First-principles data

When initially clean Rh(111) after adsorption of 1.3 Br atoms per nm² (cell area 0.75 nm²) is calculated with RPBE//r2SCAN+rVV10 (remark: its electronic state is in doubt; r2SCAN+rVV10 missed its lab check on level shifts; r2SCAN+rVV10's magnetism here may be an artefact), the work function is 4.80 eV and the change in work function from the unmodified surface is -0.18 eV.

We ran RPBE on rescaled r2SCAN geometries on a free-standing 0.46 nm diameter [100] nanowire of Nb (Im-3m) (3 atoms per repeat) (remark: this method missed its lab check on elements' work functions) and found that its work function is 3.34 eV.

We ran r2SCAN meta-GGA on a suspended 1.21 nm diameter [110]-oriented nanowire of Al1 Os1 (No. 221) (modeled as a periodic Al18Os18 cell of 36 atoms) (remark: this method missed its lab check on elements' work functions; magnetic here, unlike the bulk, perhaps spuriously) and found that its work function is 4.53 eV.

We ran r2SCAN+rVV10 on ZrN (100) surface, bare before adsorption, with 2.4 × 10¹⁴ O atoms/cm² adsorbed (cell area 0.84 nm²) (remark: a rebuilt layer, which a real surface needn't reach) and found that its work function is 3.31 eV and its change in work function from the unmodified surface is 1.02 eV.

We ran r2SCAN+rVV10 on initially clean Mo(211) after adsorption of 4.1 S atoms per nm² (cell area 0.97 nm²) (remark: r2SCAN+rVV10's magnetism here may be an artefact; this method missed its lab check on level shifts) and found that its work function is 4.28 eV and its change in work function from the unmodified surface is 0.08 eV.

When a freestanding 3 nm (010) film of NiSi (nickel monosilicide) (No. 62) (slab of 18 atomic layers, ordered N adlayer (3.5 atoms/nm²) on the top surface) is calculated with r2SCAN meta-GGA (remark: this method missed its lab check on elements' work functions), the work function (mean of the top and bottom faces) is 4.73 eV.

We ran r2SCAN meta-GGA on a suspended 0.97 nm diameter [2-1-10]-oriented nanowire of Re (rhenium) (No. 194) (periodic cell containing 14 atoms) (remark: this method missed its lab check on elements' work functions) and found that its work function is 4.66 eV.

We ran RPBE on rescaled r2SCAN geometries on a freestanding 1.19 nm (111) film of Au (gold) (No. 225) (slab of 5 atomic layers, ordered Cl adlayer (6.8 atoms/nm²) on the top surface) (remark: this method missed its lab check on elements' work functions) and found that its work function (mean of the top and bottom faces) is 5.56 eV.

When an adlayer of acac on Al/Ru-terminated RuAl(110) (1.77 nm² cell, acac: acetylacetonate) is calculated with rev-vdW-DF2 (remark: the surface itself rearranges; a forced packing, past saturation), the work function (4.5 per nm²) is 3.25 eV and the mean Bader charge per adsorbate (4.5 per nm²) is -1.38 e.

When a freestanding 0.57 nm (001) film of TaP (tantalum phosphide) (No. 109) (asymmetric slab of 4 atomic layers, ordered O adlayer (9 atoms/nm²) on the Ta-terminated top surface) is calculated with r2SCAN meta-GGA (remark: this method missed its lab check on elements' work functions), the work function (mean of the top and bottom faces) is 5.39 eV.

We ran rev-vdW-DF2 on an adlayer of EtCp on Al-terminated Ni2Al3(10-11) (1.21 nm² cell) and found that its work function (3.3 per nm²) is 3.72 eV, its mean Bader charge per adsorbate (3.3 per nm²) is -1.03 e, its work function (4.1 per nm²) is 4.18 eV and its mean Bader charge per adsorbate (4.1 per nm²) is -0.70 e.

When a suspended 0.95 nm diameter [110]-oriented nanowire of Al2 Sc1 (No. 227) (modeled as a periodic Al14Sc7 cell of 21 atoms) is calculated with r2SCAN meta-GGA (remark: this method missed its lab check on elements' work functions; magnetic here, unlike the bulk, perhaps spuriously), the work function is 3.90 eV.

When initially clean Ag(111) after adsorption of 20.8 F atoms per nm² (cell area 0.86 nm²) is calculated with rev-vdW-DF2//r2SCAN+rVV10 (remark: a rebuilt layer, which a real surface needn't reach; r2SCAN+rVV10 missed its lab check on level shifts), the work function is 7.11 eV and the change in work function from the unmodified surface is 2.37 eV.

When a suspended 0.82 nm diameter [10-10]-oriented nanowire of TaSi2 (tantalum disilicide) (No. 180) (modeled as a periodic Ta10Si20 cell of 30 atoms) is calculated with r2SCAN meta-GGA (remark: this method missed its lab check on elements' work functions), the work function is 4.24 eV.

When initially clean Pd(100) after adsorption of 0.8 Cl atoms per nm² (cell area 1.21 nm²) is calculated with RPBE//r2SCAN+rVV10 (remark: its electronic state is in doubt; r2SCAN+rVV10 missed its lab check on level shifts; r2SCAN+rVV10's magnetism here may be an artefact), the work function is 4.95 eV and the change in work function from the unmodified surface is 0.05 eV.

When a freestanding 1.07 nm (10-11) film of VSi2 (vanadium disilicide) (No. 180) (23 atomic layers, symmetric Si termination, as-cut d12 = 0.60 Å to the subsurface Si layer) is calculated with PBEsol on rescaled r2SCAN geometries (remark: this method missed its lab check on elements' work functions), the work function is 5.06 eV.

When a freestanding 2.97 nm (111) film of OsSi (osmium monosilicide) (No. 221) (35 atomic planes, top and bottom surfaces terminated by silicon) is calculated with r2SCAN meta-GGA (remark: this method missed its lab check on elements' work functions), the work function is 5.11 eV.

We ran RPBE//r2SCAN+rVV10 on initially clean W(100) after adsorption of 10.0 F atoms per nm² (cell area 0.80 nm²) (remark: r2SCAN+rVV10 missed its lab check on level shifts; r2SCAN+rVV10's magnetism here may be an artefact) and found that its work function is 6.60 eV and its change in work function from the unmodified surface is 2.43 eV.

We ran PBEsol on rescaled r2SCAN geometries on a suspended 1.09 nm diameter [100]-oriented nanowire of Pt2Si (diplatinum silicide) (No. 139) (modeled as a periodic Pt16Si8 cell of 24 atoms) (remark: this method missed its lab check on elements' work functions) and found that its work function is 5.16 eV.

We ran RPBE on rescaled r2SCAN geometries on a suspended 0.86 nm diameter [110]-oriented nanowire of Al3Ti (titanium trialuminide) (No. 139) (D0₂₂ phase, 20 atoms per 1D unit cell, Al15Ti5) (remark: this method missed its lab check on elements' work functions) and found that its work function is 3.89 eV.

When a freestanding 3.08 nm (100) film of TaN (tantalum mononitride) (No. 225) (number of atomic layers N = 14) is calculated with RPBE on rescaled r2SCAN geometries (remark: this method missed its lab check on elements' work functions; partly reconstructed from the ideal cut), the work function is 2.97 eV.

We ran r2SCAN meta-GGA on a freestanding 1.82 nm (001) film of HfSi2 (hafnium disilicide) (No. 63) (number of atomic layers N = 10) (remark: this method missed its lab check on elements' work functions) and found that its work function is 4.37 eV.

When a freestanding 1.22 nm (101) film of Al3Zr (zirconium trialuminide) (No. 139) (D0₂₃, 25 atomic layers, symmetric Al termination, cleaved 0.49 Å above the next Al plane) is calculated with RPBE on rescaled r2SCAN geometries (remark: this method missed its lab check on elements' work functions), the work function is 4.51 eV.

When a suspended 0.43 nm diameter [001]-oriented nanowire of PdSi (palladium monosilicide) (No. 62) (modeled as a periodic Pd3Si3 cell of 6 atoms) is calculated with RPBE on rescaled r2SCAN geometries (remark: this method missed its lab check on elements' work functions; partly reconstructed from the ideal cut; counted from a Fermi level inside its gap), the work function is 4.26 eV.